Calculated properties

Q: What does rev-vdW-DF2 give for CH2CCH2/Co(0001) (remark: the program warned about an electronic state)?
A: The smallest bond length between C of the adsorbate and Co of the surface is 1.91 Å, the maximum C-H bond length within the adsorbate is 1.13 Å and the length of the longest C-C bond within the adsorbed species is 1.45 Å.

Task: estimate the rev-vdW-DF2 result for CH3NC adsorbed on the Co/Si-terminated CoSi(100) surface.
Answer: smallest bond length between C of the adsorbate and Co of the surface 1.79 Å, maximum C-N bond length within the adsorbate 1.41 Å and intramolecular C–H bond length of the adsorbed species 1.10 Å

Task: estimate the rev-vdW-DF2 result for CH3C(C)NC adsorbed on the Al/Co-terminated CoAl(110) surface (remark: the program warned about an electronic state).
Answer: smallest bond length between C of the adsorbate and Co of the surface 1.85 Å, smallest bond length between C of the adsorbate and Al of the surface 2.29 Å, maximum C-N bond length within the adsorbate 1.38 Å, length of the longest C-C bond within the adsorbed species 1.49 Å and intramolecular C–H bond length of the adsorbed species 1.10 Å